First-principles data

rhombohedral SrGa$_2$O(BO$_3$)$_2$ (space group No. 167) | hybrid DFT (HSE06) | calculated least direct gap 5.75 eV
orthorhombic La$_2$(CN$_2$)NCl (space group No. 65) | DFT (r2SCAN) | calculated least direct gap 2.72 eV